crystal & space group & case & method & remark & density of states within about 0.4 eV of the Fermi level [states/eV per atom] \\
\hline
PdTl2 & I4/mcm & - & DFT (r2SCAN) & - & 0.404 \\
PdTiMg & No. 129 & neutral Mg vacancy, 54-atom supercell & DFT (PBEsol) & - & 0.581 \\
Rh4HfLa2Ge3 & No. 115 & - & optB88-vdW & - & 0.585 \\
RuLa & No. 194 & neutral interstitial C atom, 32-atom supercell & DFT-LDA & doubtful & 0.663 \\